DFT results

[r2SCAN+rVV10] Rb₂SrPbCl₆ (space group P2₁/c): nearest neighbours (Sr–Cl) = 2.85 Å, nearest neighbours (Pb–Cl) = 2.86 Å, nearest neighbours (Rb–Cl) = 3.24 Å
[r2SCAN] Mg₃Hf₂NbN₆ (space group C2/m): interband ε2 (0.5 eV) = 2.8, interband ε2 (0.75 eV) = 0.62, interband ε2 (1 eV) = 0.29, interband ε2 (1.25 eV) = 1.5, interband ε2 (1.5 eV) = 0.91, interband ε2 (2 eV) = 0.44
[r2SCAN] Ba₂MgPt₄Ga₃ (space group P-4m2) (remark: metallic, and in good metals electrons carry most of the heat): bulk over shear modulus = 4.97, longitudinal sound speed = 3.29 km/s, transverse sound speed = 1.31 km/s, mean sound speed = 1.48 km/s, Debye temperature = 159 K, minimum lattice thermal conductivity = 0.43 W/(m K)
[r2SCAN] Mg₆RhGa₂ (space group P-62m): unscreened plasma energy of free electrons = 4.95 eV, least unscreened plasma energy over polarisations = 4.70 eV, lowest plasmon = 12.39 eV, plasmonic quality −ε1/ε2 at 633 nm = 0.67, sunlight absorbed by an opaque piece = 27 %, daylight through a 10 nm film = 18 %
[r2SCAN] LaMnB₄ (space group Pbam) (remark: metallic, and in good metals electrons carry most of the heat): bulk over shear modulus = 1.13, longitudinal sound speed = 7.54 km/s, transverse sound speed = 4.80 km/s, mean sound speed = 5.28 km/s, Debye temperature = 706 K, minimum lattice thermal conductivity = 1.9 W/(m K)
[r2SCAN+rVV10] pentahydrite (MgSO₄·5H₂O): gap slope with pressure = 141 meV/GPa, calculated gap slope with log volume = -5.64 eV, calculated least direct gap slope with log volume = -6.05 eV, hydrostatic bulk modulus = 40.1 GPa
[r2SCAN] Hf₆As₂S (space group C2/m): interband ε2 (0.5 eV) = 47, interband ε2 (0.75 eV) = 41, interband ε2 (1 eV) = 32, interband ε2 (1.25 eV) = 28, interband ε2 (1.5 eV) = 24, interband ε2 (2 eV) = 20
[r2SCAN+rVV10] Ta₂RuTe₄ (space group P-1), 99Ru Mössbauer parameters: isomer shift against Ru metal (Ru) = -0.45 mm/s, quadrupole coupling (Ru) = -0.13 mm/s, field gradient Vzz (Ru) = -1.62 ×10²¹ V/m², field gradient's asymmetry (Ru) = 0.96